DFT results

DFT-r2SCAN gives Zr4Cu3Au (Pmm2) a calculated band gap of 0.0 eV.
r²SCAN+rVV10 gives Br3 O1 Pu2 (C2/m) a DOS effective mass m<sub>d</sub>* of the conduction band of 21 mₑ, a conduction band effective density of states N<sub>c</sub> at 300 K of 2.3e+21 cm^-3, a separation between the lowest conduction band and the next one of the same spin of 0.00 eV, a m<sub>h</sub>* of 9.8 mₑ, a DOS effective mass m*<sub>DOS</sub> (holes) of 15 mₑ and an effective DOS N<sub>v</sub> (T = 300 K) of 1.4e+21 cm^-3.